## single titanium adatom at the B-type step edge, with its triangular microfacet, on copper (111)
transition-state theory on RPBE with r2SCAN+rVV10's prefactor results
remark: the same calculation in r2SCAN+rVV10 missed its lab check on barriers; the prefactor is assumed, and may be tenfold off; only a scale, as the barrier is under 3 kT
rate per path of descending the step by exchange (100 °C): 1.5e+11 s⁻¹
rate per path of descending the step by exchange (250 °C): 3e+11 s⁻¹
rate per path of descending the step by exchange (400 °C): 4.5e+11 s⁻¹

## h-BN in P63/mmc, No. 194, beryllium on the boron site, at the measured lattice, charge 0, spin 1/2, about C2v symmetry, nucleus: N with 3 B at 1.44 to 1.45 Å, 4.24 Å from the atom with the most spin
DFT-HSE06 results
net p spin on the atom (in its PAW sphere): 0.031 electrons

## an adlayer of CH on Al/Cu-terminated η2-CuAl(001) (axes b < c < a), 1.23 nm² cell
r2SCAN+rVV10//rev-vdW-DF2 results
remark: not checked against measurements; the surface itself rearranges
mean formation energy per adsorbate (5.7 per nm², against CH4(g) and H2(g)): 1.58 eV
mean formation energy per adsorbate (8.1 per nm², against CH4(g) and H2(g)): 1.69 eV
mean formation energy per adsorbate (9.7 per nm², against CH4(g) and H2(g)): 1.83 eV
mean formation energy per adsorbate (11.4 per nm², against CH4(g) and H2(g)): 2.12 eV

## polar Pca2_1 Hf0.5Zr0.5O2(111) slab between the (0001) faces of two ruthenium electrodes shorted together, 6 cation planes thick, ordered alloy, hcp Ru strained to fit the film, abrupt single-domain model, polarization counted from cubic fluorite, with Mo in place of all the outermost cations and 1 O added for each outermost cation at its top interface, polarized toward the top interface
r2SCAN+rVV10 results
remark: not checked against measurements; rough, as the potential in the film isn't linear; the film became distorted at an interface
electric displacement field in the film's middle: 43.2 μC/cm²

## trigonal W2C in P-31m, No. 162, vacancy-mediated migration of rhenium, replacing tungsten, with a tungsten-site vacancy as its partner
PBEsol on r2SCAN geometries results
remark: not checked against measurements; activation energies built on it missed their lab check
migration barrier (along [001]): 2.79 eV
upper bound on the migration barrier (in all three dimensions): 3.14 eV
top of the highest hop in which the guest moves (above the lowest guest-vacancy pair): 2.79 eV

## clean a-Al2O3 slab, C atom (bonded to H and 2 C; C-C 1.39 Å) of intact adsorbed pyridine, coverage 0.90 × 10¹⁴ cm⁻²
HSE06 ΔSCF on r2SCAN+rVV10 geometries results
remark: one small patch, and a learned potential made the glass; a bond of the surface opens; less sure, as electrons probably drifted into a level that the hole pulls down
core-level C 1s binding energy (from the vacuum level of the adsorbate-free surface, calibrated to one measured line): 292.50 eV

## Al(CH3)Cl2 adsorbed on Co(0001)
detailed balance with unit sticking on optB88-vdW//rev-vdW-DF2 results
remark: the same calculation in rev-vdW-DF2 missed its lab check on binding energies; a bond is so stretched that an adsorbate may be little more than its pieces; some starts fell apart, so it may be short-lived
log10 of the desorption rate constant in s⁻¹ (200 °C): -1.7
log10 of the desorption rate constant in s⁻¹ (300 °C): 1.5
log10 of the desorption rate constant in s⁻¹ (400 °C): 3.6

## the aqueous equilibrium [Fe(H3SiO4)(H2O)5]⁺ ⇌ [Fe(H3SiO4)(OH)(H2O)4] + H⁺, ligand, in any protonation state: silicate
PBE0-D3(BJ)/SMD//B3LYP-D4 with no outer waters and a literature proton hydration energy results
remark: the same calculation in ωB97M-V/SMD missed its lab check; the method's mean absolute error on like measurements is 4.1 log units
pKa at 25 °C: 12.7

## α-quartz SiO2 in P3221, No. 154, defect pair of an interstitial lithium atom and carbon on the oxygen site, charge -1, atom: C with 3 Si at 1.75 to 1.77 Å, part of the defect
r2SCAN ΔSCF results
remark: such values missed their lab check
core-level C 1s binding-energy shift (relative to C on Si's site at charge 0): -11.53 eV
initial-state part of the C 1s shift (relative to C on Si's site at charge 0): -10.40 eV
final-state (screening) part of the C 1s shift (relative to C on Si's site at charge 0): -1.13 eV

## H-terminated diamond(111), with one H on each top C atom, ordered monolayer of the alkene C6H12 (C-H* + R-CH=CH2 → C-CH2CH2R*, R = butyl)
r2SCAN+rVV10 on rev-vdW-DF2 geometries results
remark: not checked against measurements; a small difference, which magnifies errors
reaction energy per added molecule (on going from 3.65 to 4.56 per nm², negative if favourable): -0.9 eV
reaction energy per added molecule (on going from 4.56 to 5.21 per nm², negative if favourable): -0.6 eV

## amorphous mixed oxide of indium, gallium and zinc in the atomic proportions 10:1:1, O atom (bonded to 3 In; 3.84 Å from the defect) at an O vacancy holding one H (charge -1; as H on metal; the missing O was bonded to 3 In; nearest metals In at 1.8 Å, In at 2.2 Å, In at 2.2 Å, In at 2.9 Å and In at 3.6 Å)
LAK on r2SCAN geometries results
remark: such values missed their lab check; a learned potential made the glass; it may ionize in a larger cell; metals trap two of the electrons, and in HSE06 such forms are almost never as stable as charge +1
quadrupole coupling C_Q of ¹⁷O: 5.21 MHz

## (0001) surface of AlN with three fluorine atoms for every four outermost aluminum atoms, O atom (bonded to H and C, and to Al of the surface; donating an H bond to F) of intact adsorbed MeOH, coverage 1.00 × 10¹⁴ cm⁻²
HSE06 ΔSCF on r2SCAN+rVV10 geometries results
remark: its lab check passed, but had no case like this; the slab has an unscreened polarization field; the slab's own field lowers the top's lines by roughly 0.55 eV against the substrate's; a bond of the surface opens
core-level O 1s binding energy (from the vacuum level of the adsorbate-free surface, calibrated to one measured line): 540.13 eV

## initially bare Cu2O(111), after adsorbing 0.8 HBr per nm², 1.24 nm² cell
r2SCAN+rVV10 results
remark: a rebuilt layer, which a real surface needn't reach; from a provisional projection; its electronic state is in doubt
mean ICOHP of the intact back bonds to Cu, O before the modification (lifted surface Cu bonded to 1 Br of the added atoms): -2.32 eV
mean ICOHP of the intact back bonds to Cu, O after the modification (lifted surface Cu bonded to 1 Br of the added atoms): -1.52 eV

## Ir(CO)2 adsorbed on Si-terminated IrSi(011) (b < a < c) precovered with 15.3 Si nm⁻², A = 1.57 nm²
rev-vdW-DF2 results
remark: the surface itself rearranges; the layer rearranges into a lower form than its reference; an adsorbed state may be short-lived; the layer is metastable
net Bader charge on the adsorbate: -0.79 e
work function change on adsorption: 0.06 eV
highest harmonic wavenumber of the adsorbate: 2022 cm-1

## perovskite BaZrO3 supercell of 8 formula units with 1 Zr replaced by Ca and 1 O removed, lowest in energy of the configurations tested, no applied stress, space group Pm, referred to pseudocubic axes a ≤ b ≤ c
DFT-PBEsol results
remark: the same calculation in PBEsol on the r2SCAN+rVV10 structure missed its lab check
optical permittivity along a: 4.75
optical permittivity along b: 4.72
optical permittivity along c: 4.80

## hexagonal Be in P63/mmc, No. 194, sheared along [2-1-10] on (0001), cell otherwise free to relax
DFT-r2SCAN results
stiffness of the softest long-wavelength acoustic wave (at 15.8% shear strain): 23.4 GPa

## second intermediate in the aqueous cleavage of the Si-O bond of Si(OH)2F-OH by acid hydrolysis with H3O⁺, 3 further explicit waters, etchant at 1 mol/L, associative path; at this point: adduct
B3LYP-D4/C-PCM results
Si-O distance (bond to the leaving group): 1.717 Å

## reaction Mo(N(CH3)2)4* → Mo(CH3NCH2)(N(CH3)2)3* + H* on Si-terminated tetragonal MoSi2(112) precovered with 6.1 Cl per nm², A = 1.65 nm²
harmonic transition-state theory on optB88-vdW//rev-vdW-DF2 results
remark: the same calculation in rev-vdW-DF2 missed its lab check on clean surfaces' barriers; the surface itself rearranges; includes a transfer of charge that depends on the cell, and is probably overstated; the layer rearranges into a higher form than its reference, and a lower one may exist; the search may have missed a lower arrangement of the layer; may include a further rebuilding of the surface; may be too fast, as any rise to the separated fragments isn't counted
log10 of the forward rate constant in s⁻¹ (200 °C): -5.7
log10 of the forward rate constant in s⁻¹ (300 °C): -3.4
log10 of the forward rate constant in s⁻¹ (400 °C): -1.7

## O in-diffusion at C49-TiSi2(021) with Si termination, axes a < c < b, the most weakly bound atom of an adsorbed layer of 4.9 O atoms/nm² (4 per cell), with the others left on the surface, from its most stable site up to 2.37 Å deep to that 2.37 to 4.73 Å deep
rev-vdW-DF2 + harmonic transition-state theory results
remark: not checked against measurements; the real surface would probably be partly covered by its own adatoms
log10 of the rate constant in s⁻¹ (200 °C): -5.5
log10 of the rate constant in s⁻¹ (300 °C): -2.3
log10 of the rate constant in s⁻¹ (400 °C): 0.0

## bare wurtzite ZnO(10-10), ordered monolayer of the thiol C6H5F9S (R-SH → RS* + H*, R = 1H,1H,2H,2H-perfluorohexyl, H* on a surface anion), 1.99 molecules per nm², 1 per cell
rev-vdW-DF2 results
number of gauche bonds in the tails: 0 per cell
mean number of bonds to the surface: 2 per molecule
mean bond length from the molecule's S to the surface's Zn: 2.40 Å

## monoclinic HfO2 in P21/c, No. 14, defect pair of an interstitial hydrogen atom and a hafnium vacancy, net spin moment: 0 μB for charge +1, 1 μB for charge 0, metastable defect configuration for charge 0
r2SCAN + one-dimensional multiphonon theory with HSE06 coupling results
remark: the carrier changes its orbital on the way; one vibration describes it poorly; the host also self-traps holes; such values missed their lab check badly, and real capture can be far faster
direct multiphonon capture cross-section at 300 K (hole capture at charge 0): 2.3e-16 cm²

## HfZrO4 in Pc, No. 7, manganese on the hafnium site, polar orthorhombic phase, Hf and Zr in alternate (001) planes, charge -1, spin 2, about C1 symmetry, nucleus: Hf with 7 O at 2.04 to 2.28 Å, 3.69 Å from the atom with the most spin, mean of 2 alike
DD-PBE0 on HSE06 geometries results
remark: hardly checked against measurements for such a metal; the isotropic part lacks core polarization
isotropic ¹⁷⁷Hf hyperfine coupling a: 0.64 MHz
axial ¹⁷⁷Hf hyperfine coupling b (A∥ = a + 2b): 0.12 MHz

## amorphous-phase InGaZnO4, one Ne atom, at one cell's bottleneck, in a ring of 1 Ga, 1 In, 2 Zn and 4 O atoms, centred 1.48 Å from the nearest atom of the undisturbed glass, closest contact Ne to O 2.21 Å
r2SCAN+rVV10 results
remark: not checked against measurements; a learned potential made the glass; bonds of the glass change
barrier to permeation (highest point of the easiest path through the glass, relative to the free gas): 2.39 eV
barrier to diffusion (highest point of the easiest path through the glass, relative to the lowest site): 2.38 eV
zero-point correction to the barrier to permeation: 0.04 eV

## H interstitial in amorphous In-Ta-O (In:Ta = 5:1), average for 3 sites where 1 In and 1 Ta surround the hydroxyl oxygen, Fermi energy at the conduction band edge, chemical potential set by ½H2
DFT-HSE06 results
remark: a learned potential made the glass; not checked against measurements; single trapped electrons weren't searched, and may be lower in hybrids
formation energy (charge +1): -0.68 eV

## amorphous In-Ga-Zn oxide (In:Ga:Zn = 1:1:2), Ga atom (bonded to 4 O; 3.02 Å from the defect) at interstitial H (charge -1; as H on metal; nearest metals Zn at 1.6 Å, Ga at 1.8 Å, Zn at 2.9 Å, Ga at 3.0 Å and Ga at 3.3 Å)
HSE06 on r2SCAN geometries results
remark: such values missed their lab check; a learned potential made the glass; usually not the lowest form at this charge; includes a lasting rearrangement of the glass
quadrupole coupling C_Q of ⁷¹Ga: -12.5 MHz

## bixbyite In2O3 in Ia-3, F on O's site next to Zn on In's site, charge +1, spin 1/2, on the In site with 6 O at a mean 2.19 Å, about C1 symmetry, nucleus: F with 3 In at 2.18 to 2.35 Å, part of the defect, 3.65 Å from the atom with the most spin
DFT-HSE06 results
remark: in a test radical the isotropic part was over 25% off the all-electron value
isotropic ¹⁹F hyperfine coupling a: -5.80 MHz
axial ¹⁹F hyperfine coupling b (A∥ = a + 2b): -0.34 MHz

## Rh(acetylacetonato)3 on (111)-oriented Rh with predeposited Zn at an areal density of 15.9 atoms/nm², 1.57 nm² cell, acac: acetylacetonate
rev-vdW-DF2 results
remark: this method missed its lab check on clean surfaces
adsorption energy (negative if bound): -0.50 eV

## O2 adsorbed on Ru(10-15) precovered with 1.2 chd per nm², 1.69 nm² cell, chd: 1,3-cyclohexadiene
RPBE//rev-vdW-DF2 results
remark: the same calculation in rev-vdW-DF2 missed its lab check on clean surfaces; an adsorbed state may be short-lived; it may split as it lands
adsorption energy (negative if bound): -1.92 eV

## (111)-oriented germanium in which every top surface atom carries one H atom, etch step (*Ge)GeH3 → *GeH + GeH2(g) (GeH2 leaving), in-plane cell area of 1.25 nm²
RPBE//r2SCAN+rVV10 results
remark: r2SCAN+rVV10 missed its lab check on desorption
reaction energy (to the separated products): 1.79 eV

## gallium zinc oxide (amorphous, 5 Ga per 1 Zn), O atom (bonded to 2 Ga and 1 Zn at 1.83 to 2.00 Å) (the lower in coupling of 2 such), pristine, quenched model 5
HSE06 on r2SCAN geometries results
remark: such values missed their lab check; a learned potential made the glass
quadrupole coupling C_Q of ¹⁷O: -5.51 MHz

## gaseous IrF(CO)2, name: dicarbonylfluoroiridium
binary-encounter-Bethe (BEB) theory on G0W0 levels//ωB97X-D3(BJ) results
remark: not checked against measurements
total electron-impact ionization cross section at 70 eV: 12.5 Å²
total electron-impact ionization cross section at 100 eV: 12.7 Å²
total electron-impact ionization cross section at 200 eV: 10.9 Å²
total electron-impact ionization cross section at 500 eV: 6.82 Å²
total electron-impact ionization cross section at 1000 eV: 4.25 Å²

## Si2N2O in Cmc21, B on Si's site next to O on N's site, in its lowest form at each charge
HSEsol results
remark: the supercell may bias an open shell's anisotropy; not checked against measurements
slope of the formation energy with tensile biaxial strain in the (001) plane (charge +1, Fermi level at the valence band top): 118 meV/%
slope of the formation energy with tensile strain under uniaxial stress along [100] (charge +1, Fermi level at the valence band top): 67 meV/%